First-principles data

1. substitutional In on the Ti site in amorphous Ti42Si8N50, mean across local environments, one per site: RPBE on r2SCAN geometries (remark: not checked against measurements; a learned potential made the glass; sites were chosen for an easy hop of the host's atom) activation barrier for a jump into an adjacent vacant Ti site 0.46 eV